DFT results

gas-phase reaction Nb(OMe)5 → Nb(OMe)4 + OMe by CCSD(T)//PBE0-D3(BJ) (remark: not checked against measurements) → bond dissociation enthalpy at 298 K 388.0 kJ/mol